First-principles data

## yttrium aluminum indium nitride (YAlInN$_{3}$) in P3m1
PET-OMAD-S (machine-learned potential) results
atomic volume: 12 Å³/atom

## tantalum sulfide (TaS$_{2}$), neutral $\mathrm{V_{Ta}}$ in a sheet, simulation box of 36 atoms
PBE results
E$_{vac}$ − E$_{F}$: 5.2 eV

## titanium chromium carbide (TiCrC$_{2}$) in R$\bar{3}$m, $\mathrm{Ta_{Ti}}$, 1-in-7 replacement
r²SCAN results
DOS near E$_{F}$ (about ±0.4 eV): 0.495 states/eV per atom

## HfSn2N4 in P21/m
HSEsol results
calculated electronic band gap: 2.0 eV

## ordered Hf$_{0.5}$Ti$_{0.5}$ZrNbN$_{3}$ in Amm2
PET-MAD-S 1.6 (machine-learned potential) results
highest Γ-point phonon frequency of the simulation cell: 571.6 cm^-1

## zirconium nitride (ZrN) in P6$_{3}$/mmc, (10$\bar{1}$0) facet, thickness t = 5.5 Å
PBE results
E$_{vac}$ − E$_{F}$: 3.8 eV
experimental value: ZrN (Fm-3m): work function 3.9 eV

## ordered Sn$_{0.5}$Si$_{0.5}$O$_{2}$ in I4$_{1}$/amd, (110) facet, thickness t = 4.6 Å
PBEsol results
remark: doubtful: it includes the strain energy of another functional's geometry
surface formation energy: 1.2 J/m2

## HfZrC2 in R-3m
PBEsol results
lattice constant a: 3.281 Å
c-axis length: 16.07 Å
mass density: 9.766 g/cm^3
average nearest-neighbor distance: 2.314 Å
shortest interatomic distance: 2.309 Å